At the HSE06-D3(BJ)//r2SCAN+rVV10 level, the etch step (*Ge)SiH2(OH) + HCl(g) → *GeH + SiH2Cl(OH)(g) (HCl breaking the last Si-Ge back bond) on Ge(111), with one H on each top Ge atom (1.25 nm² cell) (remark: r2SCAN+rVV10 missed its lab check on barriers) shows an activation barrier (from the adsorbed state) of 1.40 eV, a transition-state energy (relative to the separated reactants) of 1.06 eV and a reverse barrier (from the adsorbed products) of 1.84 eV.
At the r2SCAN+rVV10 level, the reaction O-Cu(acac)* + HCOOH → O-Cu(O2CH)* + Hacac (co-reactant's ligand exchange; following O-H* + Cu(acac)2 → O-Cu(acac)* + Hacac; the grafted Cu is bonded to one O of the surface) on α-cristobalite SiO₂(101) with single silanols (one OH per surface Si) at 4.9 per nm² (surface supercell of 1.63 nm²) (remark: this method missed its lab check on barriers; a higher saddle may lie on the way) shows an activation barrier (from the adsorbed state) of 1.13 eV, a transition-state energy (relative to the separated reactants) of 0.02 eV, a reverse barrier (from the adsorbed products) of 0.20 eV and an overall barrier (largest rise from any state to a later one, desorption included) of 2.11 eV.
At the HSE06-D3(BJ)//r2SCAN+rVV10 with a CCSD(T) cluster correction level, the etch step (*N)2(*NH)SiH + HF(g) + H2O(g) → (*N)2SiHF···*NH2 + H2O(g) (HF adding across the Si-N back bond (to *NH), with H2O as the proton's relay) on β-Si3N4(0001) with 6.0 NH2 and 6.0 NH per nm² (1.50 nm² cell) (remark: r2SCAN+rVV10 missed its lab check on barriers) shows an activation barrier (from the adsorbed state) of 1.37 eV and an overall barrier (largest rise from any state to a later one, desorption included) of 1.37 eV.